Calculated properties

| Formula | Symmetry | System | Functional | Remark | Result |
|---|---|---|---|---|---|
| NTi₂Zn MAX phase | - | - | PBEsol | - | electronic DOS in a window of about ±0.4 eV centered on the Fermi energy 0.545 states/eV per atom |
| CoMnRhTi (110) | F-43m | 8.4-Å-thick slab | AM05 | doubtful | electron work function 4.2 eV |
| Nb₂Si₆Ta | C222 | - | r²SCAN | - | lattice parameter a 4.790 angstrom; b lattice parameter 8.295 angstrom; unit-cell edge length c 6.569 angstrom; volumetric mass density 6.811 g/cm^3; nearest-neighbor distance averaged over all atoms 2.571 angstrom; minimum interatomic distance 2.554 angstrom |
| MoReS₄ | Pc | two-dimensional crystal, 2 monolayers | r2SCAN+D3(BJ) | - | electron work function 4.5 eV |
| La₂P₂Rh₃RuSi₂ | C2 | - | SOGGA | - | formation energy per atom -1.2 eV per atom |
| CoNi₂PdPt₂ | I-4m2 | - | r²SCAN | - | electronic DOS in a window of about ±0.4 eV centered on the Fermi energy 0.995 states/eV per atom; spin polarization P close to the Fermi level -60.71 %; largest single-site spin moment (m_max) 2.163 μ_B |
| Zr2Ti2CrN5 | I4/mmm | (110) surface, 4.4 Å film | r2SCAN+rVV10 | - | spin polarization P close to the Fermi level -3.42 %; largest single-site spin moment (m_max) 3.001 μ_B |
| Sn₂Ti₃Zr₃ | Pm | - | PBEsol | - | formation energy per atom -0.3 eV per atom |
| BaHfN₄W | P2₁/m | - | PBEsol | - | average volume per atom 16 A^3/atom |
| IrMn₂N (11-20) | P-6m2 | 4.0-Å-thick slab | r²SCAN | doubtful: the cells may be in different spin or electronic states, so their differences needn't come from the stated change | electron work function 4.2 eV |
| La₂PdZn | P2₁/m | - | r2SCAN+SOC | - | electronic DOS in a window of about ±0.4 eV centered on the Fermi energy 0.904 states/eV per atom |
| Cd₃SSe₂ | Cc | - | OFR2 | - | calculated energy band gap 0.8 eV |